DFT results

Formula	Space group	Functional	net spin moment [μ_B/atom]
GeSr2	Fm-3m	r2SCAN	0.00